{"formula": "ZrIrSi", "sg": "Pnma", "case": "on the lattice of TaIrSi", "xc": "DFT-PBEsol", "density of states within about 0.4 eV of the Fermi level [states/eV per atom]": 0.514}
{"formula": "VYAs2", "sg": "P4/mmm", "case": "ε_biax = +3% in the (001) plane", "xc": "DFT (LDA)", "density of states within about 0.4 eV of the Fermi level [states/eV per atom]": 0.866, "largest spin moment on one atom [μB]": 1.816}
{"formula": "Li2CuO2", "sg": "Immm", "xc": "DFT (LDA)", "remark": "doubtful", "density of states within about 0.4 eV of the Fermi level [states/eV per atom]": 0.240}
{"formula": "MoMn2", "sg": "P6_3/mmc", "xc": "RPBE", "density of states within about 0.4 eV of the Fermi level [states/eV per atom]": 1.246}